Computed values

[rev-vdW-DF2] AgIr₂Mg₆ (P3̄m1, no. 164), Cd atom occupying a Mg lattice site (Cd_Mg) (next to 4 Ir and 10 Mg), 1 in 24 (remark: doubtful: it includes the strain energy of another functional's geometry): substitution energy = 0.1 eV
[DFT (r2SCAN)] ordered Zn₀.₇₅Hg₀.₂₅Se₀.₅Te₀.₅ (Cm, no. 8): ρ_calc = 6.204 g/cm^3, average nearest-neighbor distance = 2.539 Å, lattice constant a = 8.512 Å, lattice parameter b = 8.515 Å, lattice parameter c = 12.69 Å, lattice parameter β (conventional cell) = 109.5 deg
[DFT (PBEsol)] Ga₁₁Ti₅ (P4mm, no. 99), Cd atom occupying a Ga lattice site (Cd_Ga) (site 7 of 7), 9.09% Cd: density of states within about 0.4 eV of the Fermi energy = 0.431 states/eV per atom
[optB88-vdW] InCo₄Se₈ (F4̄3m, no. 216), Ge atom occupying an In lattice site (Ge_In), 1 in 4 (remark: doubtful: it includes the strain energy of another functional's geometry): substitution energy = 0.1 eV